Q: What does r²SCAN give for Ni8Bi8SI (P4)?
A: The avg. Bader vol. (Ni) is 12.1 Å^3, the avg. Bader vol. (Bi) is 31.3 Å^3, the avg. Bader vol. (S) is 13.2 Å^3 and the avg. Bader vol. (I) is 53.1 Å^3.

Q: What does r²SCAN give for TiFe5Al4 (P4/mmm, tetragonal)?
A: The avg. Bader vol. (Ti) is 9.0 Å^3, the avg. Bader vol. (Fe) is 17.3 Å^3 and the avg. Bader vol. (Al) is 7.1 Å^3.

Q: What does r²SCAN give for Mn3Fe5 (Pmm2)?
A: The avg. Bader vol. (Mn) is 12.4 Å^3 and the avg. Bader vol. (Fe) is 12.5 Å^3.

Q: What does r²SCAN give for Li4DyY3S8 (R-3m)?
A: The avg. Bader vol. (Li) is 4.0 Å^3, the avg. Bader vol. (Dy) is 15.3 Å^3, the avg. Bader vol. (Y) is 14.1 Å^3 and the avg. Bader vol. (S) is 31.7 Å^3.

Q: What does r²SCAN give for BaPt2Ga2 (P4/nmm, tetragonal)?
A: The avg. Bader vol. (Ba) is 23.9 Å^3, the avg. Bader vol. (Pt) is 25.5 Å^3 and the avg. Bader vol. (Ga) is 15.1 Å^3.

Q: What does r²SCAN give for LaNi6Si4 (P-6m2, hexagonal)?
A: The avg. Bader vol. (La) is 18.5 Å^3, the avg. Bader vol. (Ni) is 12.2 Å^3 and the avg. Bader vol. (Si) is 12.8 Å^3.

Q: What does r²SCAN give for Sc3AuC (I4/mcm, tetragonal)?
A: The avg. Bader vol. (Sc) is 11.3 Å^3, the avg. Bader vol. (Au) is 37.6 Å^3 and the avg. Bader vol. (C) is 17.8 Å^3.

Task: estimate the r²SCAN result for LiNbRuSn (F-43m, cubic).
Answer: avg. Bader vol. (Li) 3.1 Å^3, avg. Bader vol. (Nb) 16.3 Å^3, avg. Bader vol. (Ru) 21.8 Å^3 and avg. Bader vol. (Sn) 21.4 Å^3

Task: estimate the r²SCAN result for La6FeAg2 (P21/c, monoclinic).
Answer: avg. Bader vol. (La) 30.9 Å^3, avg. Bader vol. (Fe) 21.8 Å^3 and avg. Bader vol. (Ag) 37.7 Å^3

Task: estimate the r²SCAN result for Hf3Rh5 (Cmmm, orthorhombic).
Answer: avg. Bader vol. (Hf) 12.4 Å^3 and avg. Bader vol. (Rh) 18.3 Å^3

Task: estimate the r2SCAN+U+rVV10 result for KPbCoCl5 (C2/c).
Answer: avg. Bader vol. (K) 22.8 Å^3, avg. Bader vol. (Pb) 24.3 Å^3, avg. Bader vol. (Co) 13.2 Å^3 and avg. Bader vol. (Cl) 35.2 Å^3

Task: estimate the r²SCAN result for Na2IrH2F8 (C2/m, monoclinic).
Answer: avg. Bader vol. (Na) 8.1 Å^3, avg. Bader vol. (Ir) 12.3 Å^3, avg. Bader vol. (H) 0.9 Å^3 and avg. Bader vol. (F) 14.7 Å^3